Simulation summary

beta-Si3N4 in P63/m, B on Si's site next to O on N's site, charge 0, on the N site with 3 Si at 1.73 Å by r2SCAN (remark: such values missed their lab check) → average initial-state N 1s core-level shift (CLS, binding-energy scale) from pristine bulk for 2 atoms in the shell 2.0 Å from the defect center, lower in value of the shell's 2 environments 0.09 eV, initial-state N 1s core-level binding energy shift relative to the pristine crystal for an atom 2.0 Å from the defect center (higher value of 2 inequivalent site types at that distance) 0.20 eV, ΔEB(N 1s) w.r.t. perfect bulk (initial-state approx., 1 atom, 2.9 Å from defect center) 0.04 eV, initial-state contribution to the N 1s XPS binding-energy shift from the pristine crystal, averaged over 2 atoms 3.1 Å from the defect centre 0.04 eV, initial-state contribution to the N 1s XPS binding-energy shift from the pristine crystal, averaged over 2 atoms 3.5 Å from the defect centre -0.09 eV, initial-state contribution to the N 1s XPS binding-energy shift from the pristine crystal, averaged over 2 atoms 3.6 Å from the defect centre -0.02 eV